We ran r2SCAN (VASP) on Li on Cd's site at the I2 stacking fault on (0001) in CdSe in P63mc (charge -1) and found that its Bader charge on Li at the site closest to the fault plane is 0.9 e, its d_min(Li–Se) at the site closest to the fault plane is 2.539 angstrom, its off-site shift Δr(Li) at the site closest to the fault is 0.02 angstrom, its net atomic charge of Li from Bader analysis, far from the fault is 0.9 e, its distance from Li to its nearest Se neighbor in the bulk-like region far from the fault is 2.540 angstrom and its off-site shift Δr(Li) at a site remote from the fault is 0.03 angstrom.